Computed values

Task: estimate the r2SCAN meta-GGA result for TiTa₂C₂ (space group No. 15).
Answer: mean Bader atomic volume of titanium 9.5 Å3, mean Bader atomic volume of tantalum 15.0 Å3 and mean Bader atomic volume of carbon 11.9 Å3

Q: What does r2SCAN+U give for Rb₃U₃Ge₂O₁₃ (space group No. 190)?
A: The mean Bader atomic volume of rubidium is 25.5 Å3, the mean Bader atomic volume of uranium is 15.7 Å3, the mean Bader atomic volume of germanium is 7.9 Å3 and the mean Bader atomic volume of oxygen is 16.6 Å3.

Task: estimate the r2SCAN+rVV10 result for C₂H₅O₃Re (space group No. 14).
Answer: mean Bader atomic volume of rhenium 12.4 Å3, mean Bader atomic volume of hydrogen 6.2 Å3, mean Bader atomic volume of carbon 10.4 Å3 and mean Bader atomic volume of oxygen 16.9 Å3

Q: What does r2SCAN+rVV10 give for Cs₂CaInSb₂ (space group No. 72)?
A: The mean Bader atomic volume of cesium is 43.3 Å3, the mean Bader atomic volume of calcium is 16.5 Å3, the mean Bader atomic volume of indium is 29.3 Å3 and the mean Bader atomic volume of antimony is 54.4 Å3.

Task: estimate the r2SCAN meta-GGA result for SrAg₄As₂ (space group No. 136).
Answer: mean Bader atomic volume of strontium 19.1 Å3, mean Bader atomic volume of silver 19.2 Å3 and mean Bader atomic volume of arsenic 24.3 Å3

Q: What does r2SCAN meta-GGA give for Rh6IrZn (space group C2/m)?
A: The mean Bader atomic volume of rhodium is 14.0 Å3, the mean Bader atomic volume of iridium is 15.2 Å3 and the mean Bader atomic volume of zinc is 10.4 Å3.

Task: estimate the r2SCAN meta-GGA result for CrPt₈Cu₂ (space group No. 12).
Answer: mean Bader atomic volume of chromium 9.3 Å3, mean Bader atomic volume of platinum 16.2 Å3 and mean Bader atomic volume of copper 10.3 Å3

Task: estimate the r2SCAN meta-GGA result for K2Cu2TiS4 (space group P42/mcm).
Answer: mean Bader atomic volume of potassium 20.9 Å3, mean Bader atomic volume of copper 14.1 Å3, mean Bader atomic volume of titanium 9.6 Å3 and mean Bader atomic volume of sulfur 29.3 Å3

Q: What does r2SCAN meta-GGA give for Y₈CoIn₃ (space group No. 186)?
A: The mean Bader atomic volume of yttrium is 20.0 Å3, the mean Bader atomic volume of cobalt is 36.8 Å3 and the mean Bader atomic volume of indium is 44.5 Å3.

Task: estimate the r2SCAN meta-GGA result for Ce₄Co₂Sn₅ (space group No. 12).
Answer: mean Bader atomic volume of cerium 23.9 Å3, mean Bader atomic volume of cobalt 16.6 Å3 and mean Bader atomic volume of tin 30.5 Å3

Q: What does r2SCAN+rVV10 give for BaCu₂Te₂ (space group No. 139)?
A: The mean Bader atomic volume of barium is 27.7 Å3, the mean Bader atomic volume of copper is 15.2 Å3 and the mean Bader atomic volume of tellurium is 34.4 Å3.

Task: estimate the r2SCAN+rVV10 result for Sr₃Al₂As₄ (space group No. 58).
Answer: mean Bader atomic volume of strontium 20.0 Å3, mean Bader atomic volume of aluminum 8.4 Å3 and mean Bader atomic volume of arsenic 41.3 Å3

Q: What does r2SCAN+rVV10 give for Na₃ThBr₇ (space group No. 8)?
A: The mean Bader atomic volume of sodium is 10.1 Å3, the mean Bader atomic volume of thorium is 21.3 Å3 and the mean Bader atomic volume of bromine is 40.9 Å3.

Q: What does r2SCAN meta-GGA give for MgZrAu₄ (space group No. 65)?
A: The mean Bader atomic volume of magnesium is 5.6 Å3, the mean Bader atomic volume of zirconium is 12.9 Å3 and the mean Bader atomic volume of gold is 22.5 Å3.

Q: What does r2SCAN meta-GGA give for K₂CrF₈ (space group No. 12)?
A: The mean Bader atomic volume of potassium is 19.2 Å3, the mean Bader atomic volume of chromium is 5.7 Å3 and the mean Bader atomic volume of fluorine is 16.2 Å3.

Task: estimate the r2SCAN meta-GGA result for LiPuZrS₄ (space group No. 74).
Answer: mean Bader atomic volume of lithium 4.3 Å3, mean Bader atomic volume of plutonium 20.2 Å3, mean Bader atomic volume of zirconium 12.6 Å3 and mean Bader atomic volume of sulfur 32.8 Å3

Q: What does r2SCAN meta-GGA give for Ca₅Pd₂Sn (space group No. 140)?
A: The mean Bader atomic volume of calcium is 16.9 Å3, the mean Bader atomic volume of palladium is 38.6 Å3 and the mean Bader atomic volume of tin is 61.9 Å3.

Task: estimate the r2SCAN meta-GGA result for K₃Sb(NO₃)₃F₃ (space group No. 36).
Answer: mean Bader atomic volume of potassium 19.2 Å3, mean Bader atomic volume of antimony 19.9 Å3, mean Bader atomic volume of nitrogen 5.9 Å3, mean Bader atomic volume of oxygen 15.6 Å3 and mean Bader atomic volume of fluorine 14.9 Å3

Q: What does r2SCAN+rVV10 give for Fr₂NaInCl₆ (space group No. 225)?
A: The mean Bader atomic volume of francium is 40.5 Å3, the mean Bader atomic volume of sodium is 8.9 Å3, the mean Bader atomic volume of indium is 13.3 Å3 and the mean Bader atomic volume of chlorine is 31.5 Å3.

Q: What does r2SCAN+rVV10 give for K₃PtP₂ (space group No. 15)?
A: The mean Bader atomic volume of potassium is 23.1 Å3, the mean Bader atomic volume of platinum is 39.2 Å3 and the mean Bader atomic volume of phosphorus is 30.8 Å3.

Task: estimate the r2SCAN+rVV10 result for C7H19Cl2N3OPtS (space group Cc).
Answer: mean Bader atomic volume of nitrogen 11.5 Å3, mean Bader atomic volume of hydrogen 6.3 Å3, mean Bader atomic volume of platinum 22.4 Å3, mean Bader atomic volume of carbon 8.9 Å3, mean Bader atomic volume of oxygen 17.4 Å3 and mean Bader atomic volume of sulfur 10.1 Å3

Task: estimate the r2SCAN meta-GGA result for Ti₉NbZn₂ (space group No. 123).
Answer: mean Bader atomic volume of titanium 14.4 Å3, mean Bader atomic volume of niobium 26.9 Å3 and mean Bader atomic volume of zinc 21.9 Å3

Q: What does r2SCAN meta-GGA give for AgInS2 (space group R3m)?
A: The mean Bader atomic volume of silver is 22.7 Å3, the mean Bader atomic volume of indium is 14.9 Å3 and the mean Bader atomic volume of sulfur is 25.1 Å3.

Q: What does r2SCAN meta-GGA give for Sr₂CuZn₄Ga₃ (space group No. 115)?
A: The mean Bader atomic volume of strontium is 19.0 Å3, the mean Bader atomic volume of copper is 18.2 Å3, the mean Bader atomic volume of zinc is 18.9 Å3 and the mean Bader atomic volume of gallium is 22.1 Å3.

Q: What does r2SCAN meta-GGA give for Ti₂S₃ (space group No. 15)?
A: The mean Bader atomic volume of titanium is 9.3 Å3 and the mean Bader atomic volume of sulfur is 22.9 Å3.

Task: estimate the r2SCAN meta-GGA result for InNb2S4 (space group Imm2).
Answer: mean Bader atomic volume of indium 28.2 Å3, mean Bader atomic volume of niobium 13.0 Å3 and mean Bader atomic volume of sulfur 24.2 Å3

Q: What does r2SCAN meta-GGA give for La₅Bi₂O₁₂ (space group No. 12)?
A: The mean Bader atomic volume of lanthanum is 19.5 Å3, the mean Bader atomic volume of bismuth is 13.5 Å3 and the mean Bader atomic volume of oxygen is 16.0 Å3.

Task: estimate the r2SCAN meta-GGA result for Mg3PtO2(BO3)2 (space group C2/m).
Answer: mean Bader atomic volume of magnesium 4.6 Å3, mean Bader atomic volume of platinum 12.5 Å3, mean Bader atomic volume of boron 1.6 Å3 and mean Bader atomic volume of oxygen 13.4 Å3

Task: estimate the r2SCAN meta-GGA result for Sc₂PdO (space group No. 12).
Answer: mean Bader atomic volume of scandium 11.5 Å3, mean Bader atomic volume of palladium 30.4 Å3 and mean Bader atomic volume of oxygen 14.0 Å3

Q: What does r2SCAN meta-GGA give for Pr₂Be₂GeO₇ (space group No. 113)?
A: The mean Bader atomic volume of praseodymium is 16.8 Å3, the mean Bader atomic volume of beryllium is 1.4 Å3, the mean Bader atomic volume of germanium is 7.4 Å3 and the mean Bader atomic volume of oxygen is 14.2 Å3.

Q: What does r2SCAN+U give for Sr4GaMoO8 (space group Cmmm)?
A: The mean Bader atomic volume of strontium is 16.4 Å3, the mean Bader atomic volume of gallium is 6.8 Å3, the mean Bader atomic volume of molybdenum is 8.9 Å3 and the mean Bader atomic volume of oxygen is 13.9 Å3.

Task: estimate the r2SCAN meta-GGA result for Pd15AgSn4 (space group P4/mmm).
Answer: mean Bader atomic volume of palladium 16.1 Å3, mean Bader atomic volume of silver 15.3 Å3 and mean Bader atomic volume of tin 15.4 Å3